K2RuOF4 in Pbam, No. 55 | HSE | maximum absolute site-projected moment within Ru spheres 0.86 μ_B